Q: What does transition-state theory on rev-vdW-DF2//r2SCAN+rVV10 give for the reaction F* + MoOCl4 → Cl* + MoOFCl3 on F-terminated amorphous HfO$_{2}$ (6.7 F nm⁻²) (1.19 nm² cell, gas at 10 Pa) (remark: this method missed its lab check on sticking probabilities; one patch of a glass that a learned potential made; the slab has a lower form; with estimated vibrations)?
A: The log10 of the net rate per site in s⁻¹, ignoring competing reactions (150 °C) is 0.1, the log10 of the net rate per site in s⁻¹, ignoring competing reactions (250 °C) is 0.4, the log10 of the net rate per site in s⁻¹, ignoring competing reactions (350 °C) is 0.2 and the log10 of the net rate per site in s⁻¹, ignoring competing reactions (450 °C) is 0.1.